First-principles data

When AuRbBr3 (No. 12) is calculated with HSE06, the theoretical minimum direct energy gap is 0.85 eV.
We ran r2SCAN+U on VO (No. 12) and found that its theoretical band gap is 2.42 eV.